{"formula": "amorphous InGaZnO4 of low density (5.53 g/cm³)", "case": "Ga atom (bonded to 4 O at 1.81 to 1.89 Å), defect-free, quenched sample 8", "xc": "LAK on r2SCAN geometries", "remark": "such values missed their lab check; a learned potential made the glass", "C_Q(⁷¹Ga) [MHz]": -16.5}